Relaxed structures from a DFT study of the gas-phase ligand exchange Ir(EtCp)(CO)2 + Al(CH3)3 → Ir(CH3)(CO)2 + Al(EtCp)(CH3)2

They can include metastable forms and fragments. Learned potentials proposed many of the starting structures.

The reactants' complex (1 Al, 12 C, 18 H, 1 Ir and 2 O atoms, singlet), relaxed in ωB97X-D3(BJ):
34
pbc="F F F"
Ir 0.73 0.761 -0.676
C -1.339 2.705 2.034
H -2.244 2.812 2.65
H -1.645 2.767 0.978
H -0.689 3.567 2.25
C -0.643 1.381 2.339
H -1.333 0.539 2.179
H -0.36 1.351 3.406
C 0.608 1.125 1.538
C 1.51 2.122 1.001
H 1.353 3.199 1.02
C 2.61 1.453 0.416
H 3.45 1.922 -0.094
C 2.412 0.033 0.59
H 3.087 -0.755 0.26
C 1.209 -0.16 1.33
H 0.795 -1.114 1.649
C -0.943 1.326 -1.289
O -1.971 1.69 -1.635
C 1.277 0.353 -2.421
O 1.661 0.112 -3.47
Al -0.503 -1.646 -1.01
C 1.042 -2.876 -0.831
H 1.851 -2.633 -1.543
H 1.492 -2.916 0.177
H 0.721 -3.906 -1.069
C -1.308 -1.615 -2.818
H -1.851 -2.568 -2.96
H -0.578 -1.551 -3.643
H -2.053 -0.814 -2.971
C -1.858 -1.65 0.44
H -2.538 -2.508 0.285
H -1.456 -1.757 1.463
H -2.497 -0.749 0.426

The products' complex (1 Al, 12 C, 18 H, 1 Ir and 2 O atoms, singlet), relaxed in ωB97X-D3(BJ):
34
pbc="F F F"
Ir 1.667 0.814 0.038
C -0.51 -3.226 2.144
H -1.582 -3.263 2.396
H 0.003 -3.984 2.756
H -0.401 -3.514 1.087
C 0.072 -1.838 2.398
H 1.157 -1.842 2.207
H -0.037 -1.579 3.467
C -0.561 -0.732 1.599
C -0.003 0.616 1.5
H 0.422 1.054 2.415
C -1.043 1.396 0.776
H -1.08 2.486 0.718
C -2.04 0.523 0.372
H -2.926 0.791 -0.21
C -1.729 -0.792 0.872
H -2.332 -1.682 0.692
C 1.755 2.676 0.54
O 1.81 3.78 0.823
C 2.939 0.946 -1.338
O 3.674 1.008 -2.211
Al -0.273 1.213 -1.39
C 1.636 -1.24 -0.434
H 2.009 -1.499 -1.437
H 2.324 -1.714 0.295
H 0.653 -1.714 -0.318
C -0.499 3.039 -2.069
H -0.18 3.833 -1.374
H 0.075 3.173 -3.003
H -1.557 3.228 -2.324
C -0.785 -0.269 -2.555
H -0.02 -0.418 -3.338
H -1.735 -0.046 -3.071
H -0.902 -1.225 -2.023
